Ge1 O8 Sn1 Zr2 (I-42m) by MACE-MPA-0 (machine-learned potential) (remark: doubtful: the cell and its end members may not have kept one structure) -> mixing enthalpy with respect to I-42m Zr3GeO8 and I-42m Sn3GeO8 18.76 meV atom⁻¹